Crystal, Symmetry, Case, Method, Remark, Isotropic hf interaction constant a of ⁶⁹Ga [MHz], Anisotropic part (A∥ − a_iso)/2 of the ⁶⁹Ga hyperfine interaction [MHz]
wurtzite gallium nitride, P63mc, "vacancy–F complex (V_Ga–F_i), charge -1, spin 1/2, about C1 symmetry, nucleus: Ga with 4 N at 1.91 to 1.96 Å, 1.91 Å from the atom with the most spin", HSE06, the isotropic part lacks core polarization, -102, 1.10